Calculated properties

amorphous Si₃N₄ with 4.3 NH₂ and 4.3 NH per 100 Å² of surface, reaction N-H* + Ru(PhEt)(Et-chd) → N-Ru(PhEt)(Et-chd·H)* (Ru(PhEt)(Et-chd) = (1-ethyl-1,4-cyclohexadiene)(ethylbenzene)ruthenium), 1.16 nm² surface unit cell by r2SCAN+rVV10 (remark: this method missed its lab check on barriers; a lower path may exist; its edge-sharing tetrahedra may be unusually reactive; one patch of a glass that a learned potential made; the slab has a lower form) → ETS − E(separated reactants) 0.80 eV
SiO₂ glass, reaction Si-O + NH3 → Si-NH2 + H-O of one molecule with one Si-O bond, single site chosen for a low-energy TS and product: bond length 1.65 Å, Si under attack bound to 4 O, departing O bound to 2 Si with a bond angle of 157° by rev-vdW-DF2 on r2SCAN+rVV10 geometries (remark: barely checked against measurements; a learned potential made the glass; probably about 0.2 eV too low, to judge by coupled cluster on molecules) → transition state energy ETS (referenced to the free gas and pristine glass) 0.31 eV, reaction barrier measured from the molecule's most stable state beside the bond 0.52 eV
W(110) (clean surface), reaction Hf(OtBu)4 → C16H35HfO4* + H* (by C-H scission; Hf(OtBu)4 = tetrakis(tert-butoxo)hafnium) at a full inhibitor layer of pyridine (bound by pyridine → C5H4N* + ½ H2; 4.7 per nm²), 1.48 nm² surface unit cell by r2SCAN+rVV10 (remark: not checked against measurements; the inhibitors move aside, over an unknown barrier) → ETS − E(separated reactants) 2.08 eV, Ea from the adsorbed state 3.03 eV, shift of the transition-state energy by the inhibitor, inhibited less uninhibited surface, each at its best site 4.99 eV, reaction energy with the products still adsorbed, referenced to the separated reactants 1.57 eV
Ru(0001) (clean surface), reaction HfCp(NMe2)3 → Hf(C5H5)(NMe2)2* + NMe2* (HfCp(NMe2)3 = (cyclopentadienyl)tris(dimethylamido)hafnium) at a full inhibitor layer of HCOOH (bound by HCOOH → CHO2* + ½ H2; 7.6 per nm²), less one molecule per cell,, 1.57 nm² surface unit cell by r2SCAN+rVV10 (remark: not checked against measurements; an unconfirmed saddle; the inhibitors move aside, over an unknown barrier) → ETS − E(separated reactants) 0.96 eV, Ea from the adsorbed state 2.05 eV, shift of the transition-state energy by the inhibitor, inhibited less uninhibited surface, each at its best site 3.44 eV
amorphous HfO₂ film surface with an areal OH density of 6.7/nm², reaction O-H* + Hf(NMe2)4 → O-Hf(NMe2)3* + HNMe2 (Hf(NMe2)4 = tetrakis(dimethylamido)hafnium) at a full inhibitor layer of pyrrole (bound by pyrrole + OH* → C4H4N* + H2O; 3.3 per nm²), less one molecule per cell,, 1.19 nm² surface unit cell by r2SCAN+rVV10 (remark: not checked against measurements; one patch of a glass that a learned potential made; the top may be a constrained point on the way into the layer) → ETS − E(separated reactants) -1.10 eV, shift of the transition-state energy by the inhibitor, inhibited less uninhibited surface, each at its best site 0.95 eV
bare TiN(100) slab, reaction Mo(NMe2)4 → C8H23MoN4* + H* (by C-H scission, on the surface's metal atoms; Mo(NMe2)4 = tetrakis(dimethylamido)molybdenum) at a full inhibitor layer of butanethiol (bound by BuSH → C4H9S* + ½ H2; 5.6 per nm²), 1.78 nm² surface unit cell by r2SCAN+rVV10 (remark: not checked against measurements; from a constrained structure, not a true saddle; its electronic state is in doubt; the reference layer relaxed to a lower form) → ETS − E(separated reactants) 5.64 eV, Ea from the adsorbed state 6.22 eV, shift of the transition-state energy by the inhibitor, inhibited less uninhibited surface, each at its best site 8.60 eV
amorphous Al₂O₃ film surface with an areal OH density of 7.2/nm², reaction Mo(CO)6 → Mo(CO)5* + CO at a full inhibitor layer of butylphosphonic acid (bound by BuPO3H2 + OH* → PC4H10O3* + H2O; 5.4 per nm²), 1.11 nm² surface unit cell by optB88-vdW//r2SCAN+rVV10 (remark: not checked against measurements; a structure isn't fully relaxed; from a constrained structure, not a true saddle; one patch of a glass that a learned potential made; the reference layer relaxed to a lower form; the slab has a lower form) → ETS − E(separated reactants) 11.85 eV, Ea from the adsorbed state 12.49 eV
Mo(110) (clean surface), reaction Ru(tmm)(CO)3 → Ru(tmm)(CO)2* + CO* (Ru(tmm)(CO)3 = tricarbonyl(trimethylenemethane)ruthenium) at a full inhibitor layer of butanethiol (bound by BuSH → C4H9S* + ½ H2; 5.9 per nm²), 1.54 nm² surface unit cell by r2SCAN+rVV10 (remark: not checked against measurements; from a constrained structure, not a true saddle; the inhibitors move aside, over an unknown barrier) → ETS − E(separated reactants) 2.89 eV, Ea from the adsorbed state 3.27 eV, shift of the transition-state energy by the inhibitor, inhibited less uninhibited surface, each at its best site 8.24 eV
Cu(111) (clean surface), reaction HfCp(NMe2)3 → Hf(C5H5)(NMe2)2* + NMe2* (HfCp(NMe2)3 = (cyclopentadienyl)tris(dimethylamido)hafnium) at a full inhibitor layer of benzenethiol (bound by PhSH → C6H5S* + ½ H2; 5.4 per nm²), less one molecule per cell,, 1.48 nm² surface unit cell by rev-vdW-DF2//r2SCAN+rVV10 (remark: not checked against measurements; a surface atom is drawn up, over an unknown barrier; from a constrained structure, not a true saddle; the inhibitors move aside, over an unknown barrier) → ETS − E(separated reactants) 3.05 eV, Ea from the adsorbed state 3.63 eV, shift of the transition-state energy by the inhibitor, inhibited less uninhibited surface, each at its best site 3.24 eV